Simulation summary

Compound  Space group  Theory  Result
CaS$_{2}$O$_{6}$  R$\bar{3}$m  r²SCAN  net magnetic moment μ 0.00 μB/atom
LiYbInPb  Pmmm  r²SCAN  ρ 8.44 g/cm^3; energy above the lowest-energy combination of other phases 38 meV atom⁻¹; cohesive energy (E$_{coh}$) 2.69 eV/atom; DOS at E$_{F}$ 0.36 per eV per atom